First-principles data

formula & symmetry & case & measured & functional & remark & result \\
\hline
HfSnS4 & I-4 & - & - & PET-OMAD-S (machine-learned potential) & - & bulk modulus B0 12 GPa \\
Zn4Se3S & P-43m & - & - & DFT-PBEsol & - & polycrystalline transverse sound velocity 2.409 km/s; θD from elastic constants 288.1 K \\
Al3P2As & Imm2 & - & - & PET-MAD-S 1.6 (machine-learned potential) & - & θD from elastic constants 475.6 K \\
rock-salt PbTe & Fm-3m & external pressure of 3 GPa & PbTe (Fm-3m) at ambient pressure: shear modulus = 21.1 GPa (300 K, ultrasonic pulse-echo), C12 = 7.64 GPa (single crystal, 303.2 K), C44 = 13.43 GPa (single crystal, 303.2 K); PbTe (cubic, Fm-3m) at ambient pressure: Young's modulus = 56 GPa (293 K, polycrystal average from single-crystal data); PbTe (rock salt, Fm-3m) at ambient pressure: C11 = 105.3 GPa (300 K) & DFT-PBEsol & - & modulus of rigidity (Hill average) 31.06 GPa; Hill Young's modulus EH 79.11 GPa; elastic stiffness c11 163.1 GPa; elastic stiffness c12 5.81 GPa; elastic stiffness c44 14.73 GPa \\
Si2CSn & Fmm2 & +2% strain along the [001] axis, no transverse cell relaxation & - & PET-OMat-S (machine-learned potential) & - & energy relative to the unstrained structure 4.020 meV/atom; uniaxial normal stress (compression negative) 3.376 GPa \\
InGaAlN3 & P3m1 & - & - & RPBE & doubtful & reciprocal of the direction-averaged inverse hole effective mass 0.421 m_0 \\
Cd3S2Se & I-4m2 & - & - & PBEsol+D3 & - & electron effective mass 0.10 m_0 \\
Zr3Hf & Pm-3m & - & - & PET-OMAD-S (machine-learned potential) & - & modulus of rigidity (Hill average) 11.89 GPa; Hill Young's modulus EH 34.14 GPa; elastic stiffness c11 89.12 GPa; elastic stiffness c12 88.66 GPa; elastic stiffness c44 38.53 GPa; Hill-averaged Poisson ratio 0.436 \\